According to DFT-PBEsol, the band of the torsion of OH bonded to Si (one mode per cell) at the reacting site before the step Hf-O-H* + ZrCl4 → Hf-O-ZrCl3* + HCl (earlier: HfCl4 binds at O-H and loses Cl as HCl, then H2O replaces the grafted group's Cl with OH, releasing HCl (three times)) on low-cristobalite SiO2(101) (single-silanol coverage: 4.9 nm⁻²) (1.6 nm² supercell) (remark: such values missed their lab check in r2SCAN+rVV10) has a harmonic wavenumber of 869 cm-1.